Task: estimate the r²SCAN result for ordered Mo$_{0.5}$W$_{0.5}$Ge$_{2}$ in Cmmm.
Answer: longest Mo bond length in the first coordination shell 2.765 Å

Task: estimate the r²SCAN result for lanthanum molybdenum nitride (LaMoN$_{3}$) in Pmc2$_{1}$ (ε_[010] = -1.6%, uniaxial).
Answer: longest Mo bond length in the first coordination shell 2.019 Å

Task: estimate the r²SCAN+D3(BJ) result for Mo$_{3}$S$_{4}$SeTe in Cm (2 GPa).
Answer: longest Mo bond length in the first coordination shell 2.703 Å and volume change -4.090 %

Task: estimate the r²SCAN result for ordered Ta$_{5}$Mo$_{0.5}$W$_{0.5}$ in C2/m (-0.75% (001) biaxial strain).
Answer: longest Mo bond length in the first coordination shell 2.833 Å and out-of-plane strain ε$_{⊥}$ for the (001) orientation 0.836 %

Task: estimate the r²SCAN result for zinc molybdate (ZnMoO$_{4}$) in P2$_{1}$/c (-1.5% (001) biaxial strain).
Answer: longest Mo bond length in the first coordination shell 1.762 Å and out-of-plane strain ε$_{⊥}$ for the (001) orientation 1.573 %

Q: What does r²SCAN give for intermetallic MoPt$_{2}$ in Immm?
A: The longest Mo bond length in the first coordination shell is 2.795 Å.

Task: estimate the r²SCAN result for MoGeO$_{2}$ in C2/m (-2% (010) biaxial strain).
Answer: longest Mo bond length in the first coordination shell 2.097 Å and out-of-plane strain ε$_{⊥}$ for the (010) orientation 1.239 %

Task: estimate the r²SCAN+D3(BJ) result for zirconium molybdenum sulfide (ZrMoS$_{4}$) in Pm (-1.5% (001) biaxial strain).
Answer: longest Mo bond length in the first coordination shell 2.448 Å and out-of-plane strain ε$_{⊥}$ for the (001) orientation 0.862 %

Q: What does r²SCAN give for intermetallic Hf$_{2}$Mo in Cmcm (ε_[010] = +1%, uniaxial)?
A: The longest Mo bond length in the first coordination shell is 2.979 Å.

Q: What does r²SCAN give for wurtzite-derived Zn$_{3}$MoN$_{4}$ (-3% (001) biaxial strain)?
A: The longest Mo bond length in the first coordination shell is 1.861 Å and the out-of-plane strain ε$_{⊥}$ for the (001) orientation is 2.336 %.

Q: What does r²SCAN give for orthorhombic zirconium molybdate (ε_[001] = -2%, uniaxial)?
A: The longest Mo bond length in the first coordination shell is 1.811 Å and the strain averaged over the two transverse directions is 0.636 %.

Task: estimate the r²SCAN result for molybdenum tungsten nitride (MoW$_{2}$N$_{6}$) in C222 (1 GPa).
Answer: longest Mo bond length in the first coordination shell 1.832 Å and volume change -0.912 %

Task: estimate the r²SCAN result for intermetallic MoCo$_{2}$ in Cmcm.
Answer: longest Mo bond length in the first coordination shell 2.598 Å